Simulation summary

We ran isotropic Eliashberg theory in PBEsol on hexagonal Nb2BAs (P63/mmc, hexagonal) and found that its isotropic Eliashberg T_c is 0.0 K.
When tetragonal LaAgOTe (P4/nmm, tetragonal) is calculated with DFT-r2SCAN, the V/N is 22.4 A^3/atom.